Calculated properties

compound  system  theory  remark  IR intensity per cell from the dynamic dipole normal to the surface [km/mol]
α-cristobalite SiO2(101) with 4.9 single silanols per nm²  band of the bend of OH bonded to Hf and Si (one mode per cell) at the reacting site after the step Ge-O-H* + HfCl4 → Ge-O-HfCl3* + HCl (earlier: GeCl4 binds at O-H and loses Cl as HCl, then H2O replaces the grafted group's Cl with OH, releasing HCl (three times)), 1.6 nm² cell  rev-vdW-DF2  not checked against measurements; the product may have lower forms  80